[r²SCAN] 4H-silicon carbide (space group P6₃mc, #186), C-site vacancy paired with C-site S, lowest-energy configuration for each charge state (remark: not checked against measurements): lowest principal value of the elastic dipole (positive if it expands the crystal) (charge +2, Fermi level at the valence band top) = 4.3 eV, middle principal value of the elastic dipole (positive if it expands the crystal) (charge +2, Fermi level at the valence band top) = 7.5 eV, highest principal value of the elastic dipole (positive if it expands the crystal) (charge +2, Fermi level at the valence band top) = 23.5 eV